Simulation summary

* Cs$_2$AuBr$_7$ [I4/mmm]: DFT-PBEsol energy of formation -1.03 eV per atom
* K$_4$ZnP$_2$ [R$\bar{3}$m]: WC (remark: doubtful: it includes the strain energy of another functional's geometry) energy of formation -0.39 eV per atom